DFT results

Task: estimate the GW (G₀W₀@PBE) result for K2CdZnF6 (Fm-3m).
Answer: theoretical energy gap 6.5 eV